Simulation summary

At the HSE06 level, Sr2Ag2SeTeF2 (Cmm2) shows a cell volume per atom of 21.7 A^3/atom. According to r2SCAN, FeCuAl (P4/nmm) (spins parallel) has a magnetization M of 0.74 μB/atom.